Simulation summary

Q: What does GGA-PBEsol give for Mg2Cd2Se3Te in #160?
A: The formation energy is -0.8 eV per atom.

Q: What does r2SCAN+D4+SOC give for BiF3 in #63 (remark: doubtful: it includes the strain energy of another functional's geometry)?
A: The formation energy is -2.5 eV per atom.
Measurements on BiF3 (phase not stated) find a formation enthalpy of -887 kJ/mol, or -2.3 eV/atom (298 K).